Computed values

TASK gives interstitial O near the interface of SiO2 on Si0.5Ge0.5(001) strained to Si (3.7 Å into the amorphous SiO2 from interface 2, bonded to 1 O + 1 Si at charge 0, bonded to 2 Si at charge -2) (remark: one site in one model; one charge is only metastable; not converged with the cell's size; its depth differs with its charge; the same calculation in HSE06 missed its lab check) a (0/-2) charge transition level above the VBM of Si0.5Ge0.5 of -0.98 eV and a (-1/-2) charge transition level above the VBM of Si0.5Ge0.5 of -0.82 eV.